Computed values

formula, symmetry, system, functional, remark, result
tetragonal SrHg₂Ga₂, P4/nmm, -2% biaxial strain in the (110) plane, r²SCAN, -, strain energy E_s 6.479 meV per atom; mean in-plane normal stress in the tension-positive convention -1.939 GPa
tetragonal V₅Se₄, I4/m, +0.75% biaxial strain in the (001) plane, PET-MAD-S 1.6 (machine-learned potential), -, strain energy E_s 1.131 meV per atom; mean in-plane normal stress in the tension-positive convention 1.546 GPa
Bi2Sb2STe5, P2/m, +0.5% biaxial strain in the (001) plane, r2SCAN+D3(BJ), -, strain energy E_s 0.357 meV per atom; mean in-plane normal stress in the tension-positive convention 0.367 GPa
FeB4, Pnnm, +2% uniaxial strain along [010], MACE-MPA-0 (machine-learned potential), -, strain energy E_s 5.189 meV per atom; σ_uniaxial (tensile > 0) 11.60 GPa
tetragonal zircon BiVO₄, -, +2.4% biaxial strain in the (001) plane, PET-OMat-S (machine-learned potential), -, strain energy E_s 8.471 meV per atom; mean in-plane normal stress in the tension-positive convention 3.538 GPa
ferruccite (NaBF₄), Cmcm, +2.4% uniaxial strain along [001], DFT-LDA, -, strain energy E_s 1.695 meV per atom; σ_uniaxial (tensile > 0) 1.787 GPa
θ-Al2Cu, I4/mcm, -2.25% uniaxial strain along [100], PET-OMAD-S (machine-learned potential), -, strain energy E_s 2.255 meV per atom; σ_uniaxial (tensile > 0) -2.183 GPa
Hf3TiS4Se4, P-3m1, +1% biaxial strain in the (0001) plane, r2SCAN+D3(BJ), -, strain energy E_s 1.975 meV per atom; mean in-plane normal stress in the tension-positive convention 1.545 GPa
MgPbSSe, P-6m2, +1.6% biaxial strain in the (0001) plane, SCAN, -, strain energy E_s 4.132 meV per atom; mean in-plane normal stress in the tension-positive convention 1.770 GPa
monoclinic ordered CdSnAs₀.₅Sb₁.₅, C2, "-2.25% biaxial strain in the (100) plane, other dimensions held", r²SCAN, -, strain energy E_s 11.47 meV per atom; mean in-plane normal stress in the tension-positive convention -2.429 GPa
monoclinic InAl₅Sb₆, Pm, +1% biaxial strain in the (001) plane, PET-OMAD-S (machine-learned potential), -, strain energy E_s 2.103 meV per atom; mean in-plane normal stress in the tension-positive convention 1.083 GPa
tetragonal Co₂AuSn, P4/mmm, "+2% biaxial strain in the (100) plane, other dimensions held", PET-OMat-S (machine-learned potential), -, strain energy E_s 10.92 meV per atom; mean in-plane normal stress in the tension-positive convention 5.573 GPa
cubic Li₂PtH₆, Fm-3m, -1% uniaxial strain along [110], MACE-MPA-0+D3(BJ) (machine-learned potential), -, strain energy E_s 0.165 meV per atom; σ_uniaxial (tensile > 0) -0.667 GPa
Ba2TlSbO6, Fm-3m, -1.5% biaxial strain in the (001) plane, r²SCAN, -, strain energy E_s 5.670 meV per atom; mean in-plane normal stress in the tension-positive convention -3.996 GPa
cubic CuAl₂O₄, Fd-3m, +0.5% uniaxial strain along [111], MACE-MPA-0 (machine-learned potential), -, strain energy E_s 0.185 meV per atom; σ_uniaxial (tensile > 0) 1.209 GPa
rhombohedral H₆SeSBr₂, R3m, +0.5% biaxial strain in the (0001) plane, MACE-MPA-0+D3(BJ) (machine-learned potential), -, strain energy E_s 0.060 meV per atom; mean in-plane normal stress in the tension-positive convention 0.108 GPa
cubic TiS₂, Fd-3m, -0.8% uniaxial strain along [001], r²SCAN, -, strain energy E_s 0.314 meV per atom; σ_uniaxial (tensile > 0) -0.512 GPa
Ca3SiO, Imma, "+1% uniaxial strain along [010], other dimensions held", GGA-PBEsol, -, strain energy E_s 0.688 meV per atom; σ_uniaxial (tensile > 0) 1.253 GPa
hexagonal Zr₃IrCoNiAl₃, P-6, "+3.6% biaxial strain in the (0001) plane, other dimensions held", r²SCAN, doubtful, strain energy E_s 41.51 meV per atom
cubic Cs₂SiH₆, Fm-3m, -1% uniaxial strain along [001], DFT-LDA, -, strain energy E_s 0.147 meV per atom; σ_uniaxial (tensile > 0) -0.245 GPa
monoclinic Bi₃As₅Te₆, Pm, -1% biaxial strain in the (001) plane, GGA-PBEsol, -, strain energy E_s 1.484 meV per atom; mean in-plane normal stress in the tension-positive convention -0.837 GPa
YbScRh2Te2, P-4m2, -0.5% biaxial strain in the (001) plane, PET-OMat-S (machine-learned potential), -, strain energy E_s 0.617 meV per atom; mean in-plane normal stress in the tension-positive convention -0.929 GPa
triclinic C₄H₈N₂O₂Se, P-1, "+1% biaxial strain in the (010) plane, other dimensions held", HSE06+D3, doubtful: the result may have an error that comes from the set-up or the analysis, strain energy E_s -0.172 meV per atom
triclinic Ga₆AlBN₄As₄, P1, "+3% biaxial strain in the (001) plane, other dimensions held", vdW-DF2, doubtful: this method may have relaxed the cell to another structure than the given one, strain energy E_s 16.03 meV per atom; mean in-plane normal stress in the tension-positive convention 4.399 GPa
triclinic SrAg₂SnS₃Se, P1, -1.5% uniaxial strain along [010], GGA-PBEsol, -, strain energy E_s 0.632 meV per atom; σ_uniaxial (tensile > 0) -0.520 GPa
face-centered cubic Au, -, "+1.5% biaxial strain in the (111) plane, other dimensions held", EAM (force field), -, strain energy E_s 8.215 meV per atom; mean in-plane normal stress in the tension-positive convention 4.954 GPa
rhombohedral LuCuO₂, R-3m, -2.4% uniaxial strain along [1-100], GGA-PBEsol, -, strain energy E_s 4.430 meV per atom; σ_uniaxial (tensile > 0) -3.725 GPa
Sn2WMoS8, P3m1, "-1.5% uniaxial strain along [1-100], other dimensions held", rev-vdW-DF2, -, strain energy E_s 2.751 meV per atom; σ_uniaxial (tensile > 0) -2.817 GPa
orthorhombic C₄H₁₀N₂O₂, Pnma, +1.6% biaxial strain in the (100) plane, SevenNet-l3i5+D3(BJ) (machine-learned potential), -, strain energy E_s 0.684 meV per atom; mean in-plane normal stress in the tension-positive convention 0.702 GPa
MoCo2NiSi5, Cm, -0.5% uniaxial strain along [001], r²SCAN, -, strain energy E_s 0.253 meV per atom; σ_uniaxial (tensile > 0) -1.219 GPa
trigonal Fe₅Ge, P-3m1, +1% biaxial strain in the (11-20) plane, PET-OMat-S (machine-learned potential), -, strain energy E_s 2.007 meV per atom; mean in-plane normal stress in the tension-positive convention 2.687 GPa
hexagonal CsSrCO₃F, P-6m2, -1% biaxial strain in the (11-20) plane, GGA-PBEsol, -, strain energy E_s 1.533 meV per atom; mean in-plane normal stress in the tension-positive convention -0.973 GPa